Relaxed structures from a DFT study of interstitial O near the interface of Al2O3 on GaN(0001)

They can include metastable forms and reference structures, such as a clean host or a free molecule. Learned potentials proposed many of the starting structures, and made any amorphous part.

A periodic cell (Al52Ga75H4N75O80), relaxed in r2SCAN:
286
Lattice="11.4785 0 0 -0.4415 11.47 0 -0.3313 -0.3754 23.6772" pbc="T T T"
N 7.86 5.48 0.015
N 0.778 10.085 0.03
N 8.733 2.446 0.108
N 2.509 4.001 0.072
N 10.941 4.782 0.122
N 4.723 6.256 0.134
N 6.948 8.547 0.146
N 6.534 0.183 0.21
N 0.322 1.682 0.187
N 1.668 7.061 0.249
N 3.884 9.363 0.169
N 10.029 7.831 0.298
N 9.141 10.877 0.289
Ga 5.147 1.484 0.664
Ga 2.145 2.19 0.694
Ga 7.346 3.726 0.666
Ga 4.297 4.462 0.734
Ga 6.535 6.719 0.721
Ga 2.529 10.627 0.734
Ga 10.464 3.005 0.769
Ga 1.212 5.24 0.798
Ga 9.564 5.999 0.801
Ga 3.471 7.571 0.802
Ga 0.329 8.358 0.835
Ga 5.646 9.842 0.786
Ga 10.953 11.333 0.799
Ga 8.292 0.724 0.859
Ga 8.667 9.078 0.898
N 5.172 1.443 2.65
N 2.099 2.2 2.661
N 10.492 2.972 2.721
N 7.391 3.712 2.666
N 4.288 4.473 2.693
N 1.215 5.264 2.739
N 6.5 6.715 2.656
N 3.429 7.562 2.741
N 5.611 9.875 2.712
N 2.519 10.629 2.695
N 10.938 11.372 2.738
N 8.282 0.678 2.787
N 9.601 6.015 2.754
N 0.338 8.334 2.772
N 8.676 9.074 2.837
Ga 3.421 0.939 3.335
Ga 5.63 3.212 3.322
Ga 7.829 5.484 3.345
Ga 4.741 6.25 3.337
Ga 6.865 8.511 3.27
Ga 6.493 0.184 3.361
Ga 0.346 1.698 3.354
Ga 8.72 2.473 3.374
Ga 2.535 3.972 3.351
Ga 10.932 4.749 3.388
Ga 1.666 7.044 3.385
Ga 10.039 7.803 3.394
Ga 3.846 9.365 3.357
Ga 0.782 10.119 3.404
Ga 9.17 10.872 3.431
N 6.473 8.357 5.131
N 6.479 0.223 5.306
N 3.414 0.954 5.299
N 0.381 1.75 5.31
N 8.743 2.454 5.329
N 5.641 3.239 5.286
N 2.533 3.991 5.31
N 10.94 4.756 5.344
N 7.865 5.49 5.303
N 4.717 6.242 5.29
N 1.683 7.032 5.333
N 10.118 7.796 5.349
N 3.77 9.381 5.306
N 0.772 10.12 5.352
N 9.318 10.993 5.367
O 7.416 9.398 5.562
Ga 5.173 1.475 5.943
Ga 7.415 3.714 5.948
Ga 4.295 4.484 5.924
Ga 3.449 7.569 5.936
Ga -0.006 0.005 6.017
Ga 8.287 0.65 5.958
Ga 2.119 2.23 5.978
Ga 10.507 2.969 5.979
Ga 1.226 5.261 5.987
Ga 9.613 6.025 5.978
Ga 6.486 6.668 5.961
Ga 0.413 8.315 5.994
Ga 5.511 9.932 5.957
Ga 2.514 10.657 5.98
Ga 9.128 9.222 6.113
N 8.308 0.66 7.918
N 5.185 1.458 7.894
N 2.116 2.214 7.941
N 10.531 2.952 7.945
N 7.429 3.74 7.9
N 4.329 4.518 7.871
N 9.629 6.026 7.927
N 6.573 6.815 7.886
N 3.449 7.576 7.891
N 5.632 9.878 7.891
N 2.546 10.64 7.931
N -0.037 -0.072 7.974
N 1.232 5.263 7.962
N 0.384 8.316 7.95
N 8.865 9.104 8.007
Ga 6.522 0.203 8.545
Ga 8.747 2.449 8.541
Ga 5.649 3.239 8.505
Ga 4.789 6.309 8.487
Ga 7.022 8.636 8.466
Ga 3.872 9.364 8.543
Ga 3.437 0.941 8.591
Ga 0.375 1.69 8.65
Ga 2.59 3.988 8.552
Ga 10.921 4.745 8.583
Ga 7.867 5.526 8.563
Ga 1.707 7.054 8.58
Ga 10.123 7.77 8.636
Ga 0.813 10.091 8.632
Ga 9.232 10.917 8.623
N 5.648 3.26 10.429
N 4.804 6.328 10.407
N 7.017 8.674 10.414
N 6.501 0.25 10.493
N 3.413 0.933 10.546
N 8.752 2.455 10.481
N 2.619 3.983 10.513
N 7.836 5.537 10.521
N 3.868 9.379 10.483
N 0.367 1.648 10.643
N 10.892 4.744 10.558
N 1.718 7.033 10.566
N 10.101 7.748 10.575
N 0.819 10.024 10.594
N 9.238 10.906 10.559
Ga 1.24 5.221 11.01
Ga 5.655 9.921 11.046
Ga 10.486 2.931 11.147
Ga 7.407 3.725 11.053
Ga 4.397 4.565 11.068
Ga 6.536 6.883 11.053
Ga 3.51 7.59 11.087
Ga 8.795 9.115 11.09
Ga 8.284 0.678 11.188
Ga 5.166 1.524 11.164
Ga 2.145 2.224 11.222
Ga 2.558 10.62 11.216
Ga 9.554 6.016 11.289
Ga 0.368 8.243 11.275
Ga -0.488 11.284 11.316
H 8.28 0.631 12.721
O 1.104 5.039 12.84
O 6.605 7.397 12.818
O 4.823 1.933 12.936
O 7.326 3.384 12.877
O 4.779 4.781 12.913
O 3.895 7.506 12.888
O 9.091 8.972 12.923
O 5.361 9.991 12.866
O 1.844 2.47 13.06
O 10.396 3.007 13.084
O 9.042 6.131 13.14
O -0.23 10.72 13.105
O 2.577 10.848 13.102
O 0.244 7.867 13.181
Al 5.609 3.313 13.74
Al 8.159 7.68 13.66
Al 0.504 3.604 13.796
Al 5.315 8.376 13.799
Al 8.73 2.905 13.887
Al 4.034 6.065 13.918
Al 0.843 6.384 13.947
Al 4.196 10.884 13.922
Al 10.582 9.216 14.075
Al 1.145 11.162 14.318
Al 2.826 2.424 14.556
O 8.648 1.334 14.754
O -0.291 5.235 14.824
O 2.435 6.201 14.762
O 6.976 8.619 14.85
Al 9.339 5.735 14.92
O 5.522 0.472 15.011
O 4.116 3.61 14.995
O 4.267 9.416 14.963
O 5.097 6.855 15.053
O 9.651 7.625 15.104
O 0.408 0.804 15.168
O 3.02 0.769 15.24
O 6.645 2.98 15.228
O 8.978 4.014 15.19
O 0.719 9.649 15.242
O 9.445 10.249 15.22
Al 10.139 0.506 15.369
O 1.343 3.169 15.376
Al 7.014 1.176 15.59
O 7.531 5.939 15.658
Al 7.961 9.642 15.944
Al 6.506 7.318 16.126
Al 7.459 4.22 16.293
Al 4.486 0.843 16.498
Al 2.42 6.495 16.509
Al 0.612 1.974 16.64
Al -0.159 5.055 16.628
O 7.245 11.094 16.555
Al 4.346 3.969 16.727
Al 4.071 9.159 16.652
O 2.583 8.222 16.841
O 10.316 1.428 16.851
O 0.746 6.488 16.896
Al 0.978 9.114 16.893
O 9.732 5.824 16.96
Al 9.621 7.609 17.019
O 7.97 8.273 17.083
O 6.136 1.44 17.206
O 3.806 2.376 17.277
O 5.324 8.053 17.345
O 5.92 4.528 17.373
O 3.229 5.219 17.415
O 10.769 8.9 17.434
O -0.036 3.547 17.514
O 3.966 10.752 17.452
O 8.497 3.818 17.775
Al 9.554 2.458 18.031
Al 7.136 0.369 18.077
O 1.499 1.391 18.115
O 1.551 9.86 18.478
Al 9.054 5.36 18.694
O 8.481 1.19 18.763
Al 3.287 2.322 18.965
O 9.689 7.225 19
Al 5.062 7.678 19.061
Al 10.256 9.301 19.114
Al 1.519 -0.019 19.209
Al 5.883 4.639 19.205
O 5.893 10.794 19.247
O 2.117 3.678 19.336
O 8.667 10.121 19.346
O -0.643 11.018 19.308
Al 0.295 3.469 19.39
Al 2.912 5.32 19.367
O 4.635 6.013 19.427
O 3.736 8.811 19.421
Al 4.077 10.654 19.354
O 10.554 2.192 19.509
O 10.696 4.961 19.453
O 1.661 6.644 19.454
O 3.383 0.606 19.594
Al 1.93 8.446 19.648
Al 9.848 0.497 19.68
O 4.795 3.27 19.665
O 7.529 5.209 19.702
Al -0.207 6.668 19.819
O 6.492 8.092 19.93
Al 7.1 9.687 19.862
O 0.101 8.504 20.078
O 1.567 -0.28 21.135
O 6.722 2.082 21.337
O 0.524 3.622 21.309
O 3.025 5.131 21.287
O 3.965 10.622 21.316
O 9.311 0.62 21.414
O 3.389 2.286 21.544
Al 5.229 2.935 21.549
O 5.795 4.769 21.515
O 2.024 8.649 21.465
O 8.956 3.846 21.571
Al 7.597 5.123 21.642
O 10.772 6.318 21.561
O 7.227 9.756 21.632
Al 3.152 0.457 21.672
O 8.011 6.917 21.723
O 4.819 7.643 21.732
O 10.009 9.258 21.738
Al 0.46 9.59 21.761
Al 8.338 2.125 21.896
Al 2.22 3.641 21.864
Al 10.595 4.516 21.916
Al 6.621 8.066 21.882
Al 4.461 5.895 21.952
Al 3.65 9.002 21.995
Al 9.615 7.524 22.148
Al 8.749 10.472 22.148
H -0.034 1.285 22.843
H 6.249 -0.201 22.866
H 1.328 6.713 22.906
N 3.08 0.51 23.642
N 5.25 2.863 23.636

A periodic cell (Al52Ga75H4N75O80), relaxed in r2SCAN:
286
Lattice="11.4785 0 0 -0.4415 11.47 0 -0.3313 -0.3754 23.6772" pbc="T T T"
N 0.795 10.082 0.032
N 8.747 2.447 0.097
N 2.518 3.998 0.073
N 10.954 4.782 0.117
N 4.726 6.251 0.115
N 6.965 8.544 0.147
N 6.544 0.182 0.207
N 0.337 1.684 0.184
N 1.684 7.059 0.249
N 3.901 9.361 0.171
N 10.054 7.822 0.273
N 9.162 10.89 0.264
Ga 5.157 1.483 0.668
Ga 2.158 2.188 0.698
Ga 7.358 3.719 0.658
Ga 4.306 4.46 0.732
Ga 6.542 6.694 0.68
Ga 2.545 10.622 0.742
Ga 8.306 0.727 0.843
Ga 10.477 3.005 0.764
Ga 1.223 5.239 0.798
Ga 9.575 5.998 0.791
Ga 3.486 7.567 0.803
Ga 0.345 8.353 0.833
Ga 8.712 9.087 0.845
Ga 5.658 9.846 0.779
Ga 10.972 11.335 0.792
N 6.507 6.687 2.607
N 5.185 1.434 2.655
N 2.112 2.193 2.666
N 10.504 2.972 2.716
N 7.398 3.702 2.658
N 4.295 4.472 2.693
N 1.225 5.265 2.74
N 9.605 6.016 2.746
N 3.445 7.562 2.746
N 5.647 9.866 2.727
N 2.547 10.614 2.709
N 10.957 11.371 2.733
N 8.293 0.681 2.769
N 0.349 8.328 2.769
N 8.731 9.095 2.779
Ga 6.94 8.502 3.079
Ga 3.434 0.932 3.342
Ga 5.637 3.21 3.323
Ga 7.837 5.472 3.34
Ga 4.755 6.25 3.337
Ga 6.514 0.189 3.371
Ga 0.355 1.696 3.356
Ga 8.732 2.472 3.368
Ga 2.541 3.968 3.352
Ga 10.939 4.752 3.386
Ga 1.677 7.045 3.391
Ga 10.048 7.803 3.398
Ga 3.884 9.353 3.375
Ga 0.799 10.111 3.403
Ga 9.184 10.884 3.404
O 6.82 7.968 4.834
N 6.507 0.269 5.314
N 3.422 0.941 5.305
N 0.361 1.717 5.312
N 8.76 2.447 5.322
N 5.634 3.244 5.287
N 2.515 3.974 5.311
N 10.941 4.763 5.34
N 7.873 5.425 5.298
N 4.698 6.231 5.296
N 1.675 7.05 5.339
N 10.06 7.82 5.349
N 3.889 9.368 5.329
N 0.792 10.11 5.349
N 9.25 10.941 5.344
Ga 4.271 4.468 5.932
N 7.06 8.937 5.884
Ga -0.048 -0.045 6.004
Ga 8.3 0.672 5.974
Ga 5.171 1.49 5.959
Ga 2.103 2.204 5.98
Ga 10.514 2.972 5.98
Ga 7.419 3.675 5.957
Ga 1.223 5.269 5.987
Ga 9.6 6.03 5.971
Ga 6.468 6.534 5.975
Ga 3.448 7.573 5.956
Ga 0.36 8.321 5.994
Ga 2.545 10.633 5.982
Ga 8.9 9.191 6.078
Ga 5.561 10.032 6.061
N 8.295 0.673 7.931
N 5.17 1.476 7.908
N 2.101 2.211 7.94
N 10.522 2.962 7.942
N 7.416 3.732 7.906
N 4.306 4.517 7.875
N 9.61 6.033 7.921
N 6.536 6.778 7.877
N 3.436 7.589 7.904
N 0.364 8.318 7.947
N 2.527 10.642 7.931
N -0.06 -0.071 7.961
N 1.22 5.27 7.959
N 8.848 9.132 8.015
N 5.585 9.96 7.998
Ga 6.987 8.639 8.384
Ga 5.632 3.251 8.519
Ga 4.76 6.306 8.499
Ga 6.51 0.251 8.611
Ga 3.424 0.942 8.595
Ga 0.358 1.687 8.64
Ga 8.744 2.456 8.553
Ga 2.569 3.986 8.552
Ga 10.908 4.758 8.581
Ga 7.853 5.521 8.567
Ga 1.689 7.064 8.581
Ga 10.093 7.789 8.62
Ga 3.846 9.38 8.578
Ga 0.789 10.095 8.623
Ga 9.215 10.918 8.63
N 5.631 3.267 10.444
N 4.782 6.333 10.414
N 6.994 8.674 10.383
N 8.742 2.467 10.489
N 2.603 3.987 10.511
N 7.82 5.54 10.521
N 3.844 9.382 10.51
N 6.489 0.279 10.554
N 3.4 0.936 10.551
N 0.35 1.649 10.633
N 10.88 4.751 10.556
N 1.701 7.038 10.566
N 10.083 7.753 10.564
N 0.801 10.03 10.588
N 9.219 10.914 10.568
Ga 1.226 5.226 11.009
Ga 6.521 6.896 11.038
Ga 5.646 9.921 11.04
Ga 10.479 2.939 11.147
Ga 7.393 3.732 11.059
Ga 4.38 4.573 11.076
Ga 3.49 7.593 11.102
Ga 8.766 9.115 11.072
Ga 8.283 0.693 11.214
Ga 5.138 1.541 11.199
Ga 2.125 2.227 11.21
Ga 2.537 10.623 11.223
Ga 9.54 6.024 11.281
Ga 0.347 8.248 11.266
Ga -0.506 11.285 11.316
H 8.331 0.668 12.746
O 1.105 5.04 12.84
O 6.595 7.396 12.811
O 7.315 3.378 12.884
O 4.779 4.799 12.913
O 3.878 7.503 12.901
O 9.08 8.972 12.912
O 5.355 9.981 12.868
O 4.753 1.987 12.965
O 1.832 2.466 13.046
O 10.397 3.012 13.084
O 9.034 6.133 13.137
O -0.234 10.717 13.102
O 2.572 10.849 13.107
O 0.234 7.869 13.176
Al 8.148 7.681 13.648
Al 5.604 3.341 13.751
Al 0.512 3.599 13.795
Al 5.309 8.366 13.796
Al 8.731 2.904 13.884
Al 4.021 6.062 13.931
Al 0.837 6.387 13.943
Al 4.191 10.863 13.929
Al 10.574 9.214 14.065
Al 1.142 11.164 14.314
Al 2.861 2.423 14.512
O 8.649 1.342 14.769
O -0.293 5.239 14.826
O 2.421 6.207 14.773
O 6.973 8.613 14.847
Al 9.335 5.738 14.914
O 5.522 0.472 14.996
O 4.113 3.648 14.996
O 4.264 9.406 14.971
O 5.094 6.851 15.058
O 9.652 7.628 15.101
O 0.407 0.807 15.157
O 3.023 0.776 15.237
O 6.635 2.985 15.235
O 8.975 4.017 15.186
O 0.722 9.654 15.241
O 9.442 10.248 15.214
Al 10.141 0.504 15.369
O 1.364 3.164 15.362
Al 7.011 1.177 15.587
O 7.529 5.938 15.656
Al 7.96 9.639 15.937
Al 6.505 7.316 16.124
Al 7.46 4.221 16.293
Al 4.485 0.844 16.489
Al 2.41 6.494 16.52
O 7.242 11.088 16.55
Al 0.63 1.973 16.624
Al -0.166 5.054 16.626
Al 4.349 3.977 16.728
Al 4.069 9.154 16.659
O 2.578 8.22 16.85
O 10.333 1.414 16.856
O 0.741 6.477 16.922
Al 0.981 9.127 16.893
O 9.726 5.826 16.958
Al 9.624 7.613 17.014
O 7.972 8.274 17.082
O 6.135 1.435 17.201
O 3.815 2.38 17.27
O 5.325 8.049 17.347
O 5.923 4.533 17.379
O 3.236 5.227 17.424
O 10.774 8.903 17.433
O 3.969 10.753 17.45
O -0.034 3.54 17.5
O 8.503 3.816 17.772
Al 9.566 2.458 18.018
Al 7.141 0.368 18.07
O 1.512 1.393 18.111
O 1.56 9.865 18.479
Al 9.061 5.359 18.688
O 8.487 1.19 18.751
Al 3.287 2.319 18.952
O 9.698 7.226 19.001
Al 5.069 7.676 19.062
Al 10.266 9.299 19.115
Al 1.527 -0.016 19.209
Al 5.889 4.636 19.208
O 5.9 10.794 19.244
O 2.122 3.676 19.328
O 8.677 10.122 19.347
Al 4.084 10.657 19.35
O -0.633 11.017 19.308
Al 0.303 3.465 19.38
O 10.709 4.96 19.437
Al 2.919 5.316 19.364
O 4.642 6.014 19.442
O 3.746 8.814 19.422
O 10.561 2.192 19.501
O 1.676 6.645 19.456
O 3.391 0.607 19.595
Al 1.941 8.447 19.644
Al 9.857 0.499 19.665
O 4.797 3.268 19.664
O 7.538 5.208 19.699
Al -0.191 6.664 19.803
O 6.501 8.091 19.927
Al 7.108 9.687 19.855
O 0.115 8.502 20.073
O 1.576 -0.28 21.138
O 6.732 2.084 21.334
O 0.533 3.613 21.303
O 3.027 5.124 21.283
O 3.976 10.624 21.318
O 9.321 0.625 21.399
Al 5.235 2.932 21.544
O 5.805 4.766 21.508
O 10.79 6.309 21.547
O 2.037 8.648 21.465
O 3.399 2.282 21.551
O 8.972 3.845 21.559
Al 7.61 5.118 21.63
O 7.239 9.756 21.627
Al 3.162 0.456 21.674
O 8.023 6.916 21.716
O 4.832 7.646 21.731
O 10.025 9.257 21.729
Al 0.474 9.589 21.76
Al 8.351 2.127 21.884
Al 2.227 3.635 21.864
Al 10.61 4.511 21.911
Al 4.466 5.893 21.931
Al 6.634 8.065 21.874
Al 3.662 9.003 21.994
Al 9.634 7.517 22.124
Al 8.765 10.476 22.124
H -0.016 1.289 22.839
H 6.251 -0.203 22.863
H 1.346 6.71 22.906
N 3.092 0.505 23.648
N 5.259 2.86 23.636
N 7.546 5.094 23.672

A periodic cell (Al52Ga75H4N75O80, charge +1, net moment 1 μB), relaxed in r2SCAN:
286
Lattice="11.4785 0 0 -0.4415 11.47 0 -0.3313 -0.3754 23.6772" pbc="T T T"
N 0.791 10.082 0.028
N 8.753 2.432 0.067
N 2.523 3.999 0.077
N 10.959 4.777 0.1
N 7.856 5.486 0.062
N 4.737 6.26 0.149
N 6.963 8.559 0.136
N 6.536 0.167 0.216
N 0.334 1.682 0.183
N 1.681 7.056 0.249
N 3.903 9.358 0.183
N 10.048 7.834 0.275
N 9.157 10.877 0.273
Ga 5.146 1.468 0.65
Ga 7.338 3.678 0.573
Ga 2.155 2.188 0.692
Ga 10.472 3.003 0.746
Ga 4.309 4.463 0.731
Ga 6.53 6.767 0.721
Ga 2.54 10.619 0.731
Ga 8.3 0.717 0.827
Ga 1.223 5.236 0.793
Ga 9.606 6.008 0.752
Ga 3.477 7.569 0.81
Ga 0.344 8.355 0.822
Ga 5.664 9.826 0.815
Ga 10.966 11.332 0.786
Ga 8.684 9.077 0.873
N 5.169 1.419 2.644
N 7.368 3.624 2.561
N 2.107 2.201 2.667
N 10.493 2.971 2.71
N 4.309 4.487 2.705
N 1.219 5.259 2.742
N 9.617 6.012 2.729
N 6.523 6.791 2.708
N 2.536 10.611 2.699
N 10.953 11.373 2.732
N 8.286 0.665 2.759
N 3.439 7.554 2.754
N 0.353 8.325 2.761
N 8.725 9.078 2.803
N 5.646 9.844 2.754
Ga 7.821 5.424 2.962
Ga 3.419 0.924 3.329
Ga 8.727 2.451 3.338
Ga 5.62 3.186 3.298
Ga 6.502 0.177 3.351
Ga 0.35 1.696 3.351
Ga 2.546 3.973 3.35
Ga 10.934 4.743 3.382
Ga 4.765 6.266 3.352
Ga 1.671 7.041 3.387
Ga 10.061 7.803 3.386
Ga 6.96 8.572 3.401
Ga 3.866 9.353 3.364
Ga 0.794 10.11 3.392
Ga 9.184 10.872 3.386
O 7.708 4.938 4.836
N 6.511 0.205 5.308
N 3.398 0.928 5.292
N 0.344 1.707 5.313
N 8.764 2.388 5.308
N 5.587 3.171 5.272
N 2.553 3.987 5.314
N 10.945 4.754 5.346
N 4.769 6.299 5.315
N 1.664 7.044 5.341
N 10.12 7.868 5.34
N 6.96 8.679 5.347
N 3.864 9.36 5.322
N 0.796 10.13 5.337
N 9.207 10.866 5.337
N 7.975 6 5.627
Ga 4.324 4.502 5.933
Ga -0.079 -0.071 5.994
Ga 8.303 0.618 5.965
Ga 5.136 1.412 5.952
Ga 2.1 2.207 5.974
Ga 10.506 2.963 5.988
Ga 7.329 3.42 5.986
Ga 1.252 5.256 5.994
Ga 3.417 7.577 5.958
Ga 0.389 8.366 5.998
Ga 8.763 9.103 5.99
Ga 5.612 9.922 5.967
Ga 2.542 10.633 5.979
Ga 9.838 6.13 6.083
Ga 6.393 7 6.055
N -0.069 -0.085 7.95
N 8.295 0.675 7.917
N 5.176 1.464 7.896
N 2.1 2.21 7.934
N 10.523 2.964 7.945
N 7.42 3.754 7.867
N 4.32 4.526 7.872
N 3.426 7.585 7.905
N 0.36 8.331 7.95
N 8.772 9.1 7.937
N 5.631 9.902 7.913
N 2.54 10.64 7.926
N 1.228 5.268 7.964
N 9.657 6.049 7.99
N 6.518 6.861 7.961
Ga 5.627 3.247 8.518
Ga 7.854 5.558 8.543
Ga 4.749 6.31 8.528
Ga 6.511 0.219 8.571
Ga 3.423 0.942 8.596
Ga 0.356 1.676 8.639
Ga 8.753 2.456 8.555
Ga 2.578 3.983 8.554
Ga 10.931 4.745 8.623
Ga 1.68 7.067 8.593
Ga 10.088 7.829 8.637
Ga 6.985 8.663 8.56
Ga 3.865 9.375 8.555
Ga 0.8 10.101 8.628
Ga 9.204 10.893 8.595
N 5.641 3.269 10.432
N 4.778 6.33 10.436
N 6.492 0.264 10.512
N 3.404 0.938 10.544
N 8.744 2.467 10.48
N 2.608 3.983 10.511
N 7.821 5.546 10.505
N 6.996 8.688 10.477
N 3.858 9.386 10.49
N 9.223 10.902 10.536
N 0.351 1.646 10.631
N 10.888 4.749 10.58
N 1.701 7.041 10.571
N 10.078 7.776 10.573
N 0.808 10.033 10.587
Ga 1.237 5.227 11.025
Ga 7.399 3.737 11.059
Ga 4.381 4.564 11.088
Ga 6.516 6.88 11.079
Ga 3.49 7.601 11.109
Ga 8.778 9.131 11.125
Ga 5.634 9.939 11.081
Ga 8.283 0.684 11.187
Ga 5.152 1.534 11.177
Ga 2.129 2.223 11.219
Ga 10.481 2.933 11.161
Ga 2.544 10.625 11.219
Ga 9.541 6.032 11.284
Ga 0.351 8.254 11.28
Ga -0.504 11.283 11.312
H 8.32 0.634 12.718
O 1.117 5.038 12.85
O 6.589 7.388 12.842
O 4.795 1.956 12.941
O 7.322 3.382 12.876
O 4.779 4.79 12.922
O 3.881 7.516 12.904
O 9.075 8.975 12.945
O 5.342 10.002 12.89
O 1.834 2.463 13.054
O 10.395 3.007 13.087
O 9.035 6.136 13.133
O -0.246 10.715 13.1
O 2.561 10.845 13.097
O 0.233 7.863 13.178
Al 8.144 7.677 13.677
Al 5.606 3.32 13.75
Al 0.507 3.602 13.802
Al 5.301 8.385 13.82
Al 8.725 2.904 13.893
Al 4.029 6.071 13.93
Al 4.168 10.892 13.947
Al 0.844 6.387 13.952
Al 10.574 9.21 14.087
Al 1.135 11.154 14.313
Al 2.838 2.413 14.54
O 8.651 1.331 14.754
O -0.289 5.234 14.824
O 2.431 6.203 14.773
Al 9.341 5.735 14.914
O 6.967 8.624 14.862
O 5.527 0.48 15.01
O 4.118 3.61 14.995
O 4.25 9.421 14.98
O 5.088 6.86 15.068
O 9.652 7.622 15.105
O 0.412 0.797 15.173
O 3.035 0.753 15.224
O 6.654 2.982 15.224
O 8.982 4.016 15.19
O 0.714 9.64 15.238
O 9.444 10.245 15.234
Al 10.141 0.502 15.374
O 1.354 3.158 15.373
Al 7.019 1.176 15.593
O 7.533 5.944 15.648
Al 7.957 9.644 15.955
Al 6.504 7.318 16.133
Al 7.463 4.224 16.289
Al 4.495 0.845 16.5
Al 2.42 6.493 16.52
Al 0.618 1.974 16.639
Al -0.161 5.055 16.628
O 7.245 11.098 16.563
Al 4.343 3.968 16.724
Al 4.069 9.159 16.668
O 10.323 1.427 16.855
O 0.746 6.482 16.908
O 2.583 8.219 16.853
Al 0.981 9.114 16.893
O 9.731 5.823 16.964
Al 9.623 7.608 17.02
O 7.972 8.269 17.089
O 6.14 1.449 17.207
O 3.807 2.373 17.273
O 5.921 4.533 17.362
O 3.235 5.218 17.422
O 5.328 8.056 17.354
O 10.775 8.895 17.434
O -0.033 3.547 17.512
O 3.974 10.757 17.46
O 8.497 3.821 17.776
Al 9.558 2.463 18.028
Al 7.137 0.377 18.081
O 1.509 1.401 18.124
O 1.56 9.861 18.476
Al 9.059 5.361 18.694
O 8.484 1.196 18.763
Al 3.276 2.317 18.955
O 9.697 7.22 19.008
Al 5.069 7.677 19.066
Al 10.269 9.301 19.112
Al 1.528 -0.021 19.207
Al 5.886 4.638 19.185
O 2.123 3.681 19.339
O 8.678 10.121 19.34
O 5.901 10.798 19.252
O -0.631 11.017 19.297
Al 0.304 3.461 19.385
Al 2.923 5.318 19.369
O 4.645 6.012 19.435
O 3.746 8.814 19.428
Al 4.087 10.655 19.357
O 10.556 2.193 19.508
O 10.699 4.953 19.468
O 1.674 6.643 19.458
O 3.389 0.603 19.599
Al 1.943 8.446 19.646
Al 9.859 0.493 19.661
O 4.796 3.275 19.66
O 7.527 5.212 19.698
Al -0.191 6.666 19.811
O 6.501 8.092 19.933
Al 7.111 9.688 19.853
O 0.115 8.504 20.075
O 1.571 -0.283 21.134
O 6.729 2.092 21.329
O 0.534 3.607 21.308
O 3.034 5.129 21.298
O 3.975 10.624 21.326
O 9.325 0.618 21.395
O 3.389 2.281 21.539
Al 5.224 2.933 21.524
O 5.804 4.767 21.534
O 2.037 8.647 21.47
O 8.955 3.859 21.571
Al 7.597 5.127 21.619
O 10.791 6.321 21.557
O 7.24 9.757 21.626
Al 3.156 0.455 21.664
O 8.018 6.911 21.728
O 4.829 7.642 21.739
O 10.023 9.26 21.727
Al 0.472 9.586 21.753
Al 8.355 2.12 21.855
Al 2.228 3.635 21.861
Al 10.607 4.518 21.885
Al 6.63 8.07 21.869
Al 4.471 5.894 21.956
Al 3.662 9.002 22.002
Al 9.629 7.527 22.123
Al 8.764 10.473 22.129
H -0.016 1.285 22.839
H 6.238 -0.244 22.872
H 1.348 6.706 22.905
N 3.081 0.503 23.642
N 5.234 2.847 23.611
